DFT results

DFT-r2SCAN gives BaInGa2Ge (Imm2) a g(E_F) of 0.23 per eV per atom.
DFT-r2SCAN predicts that TiAl (Pnma) has a g(E_F) of 0.47 per eV per atom.
DFT-r2SCAN gives SrFe4Sn6 (Fmm2) a g(E_F) of 0.40 per eV per atom.
DFT-r2SCAN gives BaRhInGe (P4/nmm) a g(E_F) of 0.26 per eV per atom.
DFT-r2SCAN gives Sr2Pd4AgGe3 (P-4m2) a g(E_F) of 0.45 per eV per atom.
DFT-r2SCAN gives La4GaSn3 (Pmm2) a g(E_F) of 0.50 per eV per atom.
DFT-r2SCAN gives MnRu5Al6 (Immm) a g(E_F) of 0.28 per eV per atom.
DFT-r2SCAN gives Rh4Sn3As (Pm) a g(E_F) of 0.48 per eV per atom.
DFT-r2SCAN gives PdCuSi (P4/nmm) a g(E_F) of 0.35 per eV per atom.
DFT-r2SCAN gives YbCd3O4 (Cmmm) a g(E_F) of 0.60 per eV per atom.
DFT-r2SCAN predicts that Y12Fe5C15 (P-62m) has a g(E_F) of 0.27 per eV per atom.
DFT-r2SCAN gives Sc2Zn3Sn (Fmmm) a g(E_F) of 0.53 per eV per atom.
DFT-r2SCAN gives Ca2AgGe2 (P4/mbm) a g(E_F) of 0.42 per eV per atom.
r²SCAN+rVV10 gives Cs2Au3Sb4 (Fmmm) a g(E_F) of 0.25 per eV per atom.
DFT-r2SCAN gives LaMg2InSn (I4mm) a g(E_F) of 0.63 per eV per atom.
DFT-r2SCAN gives VCoCuAl (F-43m) a g(E_F) of 0.18 per eV per atom.
DFT-r2SCAN predicts that Y4Mg3Ni (P4/mmm) has a g(E_F) of 0.78 per eV per atom.
DFT-r2SCAN gives V6FeCo (I4/mmm) a g(E_F) of 0.61 per eV per atom.
r²SCAN+rVV10 predicts that Ba2IrInN (P4/mmm) has a g(E_F) of 0.47 per eV per atom.
r²SCAN+rVV10 gives Sr2PdBi2 (C2/m) a g(E_F) of 0.56 per eV per atom.
DFT-r2SCAN gives Hf2Ru3Si4 (C2/c) a g(E_F) of 0.34 per eV per atom.
DFT-r2SCAN predicts that ZrMn6Sn6 (P6/mmm) has a g(E_F) of 0.75 per eV per atom.
DFT-r2SCAN predicts that CoNi2Zn8 (Immm) has a g(E_F) of 0.25 per eV per atom.
DFT-r2SCAN predicts that VRuP (P21/m) has a g(E_F) of 0.43 per eV per atom.
DFT-r2SCAN predicts that Sr2Ag3Sn (Pmc21) has a g(E_F) of 0.63 per eV per atom.
DFT-r2SCAN predicts that Sc2CrAlC (P4/mmm) has a g(E_F) of 0.28 per eV per atom.
DFT-r2SCAN predicts that La2Pd4GaSn (P-3m1) has a g(E_F) of 0.58 per eV per atom.
DFT-r2SCAN gives Ba4CuZn3 (Pmm2) a g(E_F) of 1.03 per eV per atom.
DFT-r2SCAN gives Y3Cu2In4 (C2/m) a g(E_F) of 0.50 per eV per atom.
DFT-r2SCAN predicts that Mg4IrAg (C2/m) has a g(E_F) of 0.29 per eV per atom.
DFT-r2SCAN gives Ti3IrO (Cmcm) a g(E_F) of 0.66 per eV per atom.
r²SCAN+rVV10 gives YMnTe3 (P21/m) a g(E_F) of 0.33 per eV per atom.